Calculated properties

formula & symmetry & functional & compression modulus [GPa] \\
\hline
CdHg2SeS2 & Cmc21 & r2SCAN+rVV10 & 59 \\
lanthanum oxybromide & P4/nmm & r²SCAN & 42 \\
InRu2Nb2 & Cmcm & r²SCAN & 209 \\
BaMo3B4O12 & C2 & r2SCAN+U & 154 \\